- Mg2LaSnGe (magnesium lanthanum tin germanide) (#107), (100) face, 11.0 Å thick film: r2SCAN work function φ 3.68 eV
- Ti4AuN3 (P63/mmc), B substituting for N (site 2 of 2), 16.7% B: PBEsol mean density of states in a window of roughly ±0.4 eV centred on EF 0.514 states/eV per atom
- 21R-CSi, carbon-site sulfur (S_C) (site 6 of 7), 4.76% S-doped: PBEsol (remark: doubtful: the cell isn't fully relaxed) total spin magnetic moment of the cell 0.202 μ_B, max. atomic spin moment ms 0.006 μ_B
- Y2Zr2O7 (yttrium zirconium oxide) (#12), (010) face, 9.4 Å thick film: PET-OMAD-S+D3(BJ) (machine-learned potential) γ_surf 1.51 J m-2
- Ca8BiSb5 (calcium bismuth antimonide) (#82), neutral interstitial calcium (Ca_i), pure-element reservoirs, 28-atom supercell: MS-PBEl (remark: doubtful: it includes the strain energy of another functional's geometry) energy of formation 0.82 eV
- ScSe (scandium selenide) (#187), (11-20) face, 5.4 Å thick film: PET-MAD-S 1.6 (machine-learned potential) γ_surf 1.09 J m-2
- Ta2NbVN4 (tantalum niobium vanadium nitride) (#187), (11-20) face, 4.3 Å thick film: PBEsol+DMFT largest persistent d-electron local moment in the paramagnet 0.446 μ_B, max. d-shell μ_inst 1.821 μ_B, quasiparticle mass enhancement 1/Z 1.210
- Ag2F5H2 (010) surface (#71), 7.2 Å thick film: HSE06 mean density of states in a window of roughly ±0.2 eV centred on EF 0.247 states/eV per atom